First-principles data

DFT (PBEsol) gives GeSiO4 (Cmmm) (+1.5% shear strain between [010] and [100]) a strain energy of 0.394 meV atom⁻¹ and a stress in shear of 1.012 GPa.
PET-OMAD-S (machine-learned potential) gives GaAl3AsSb3 (Cm) (+1% biaxial strain in the (100) plane) a strain energy of 1.935 meV atom⁻¹ and an average of the two in-plane principal stresses (tension taken as positive) of 1.123 GPa.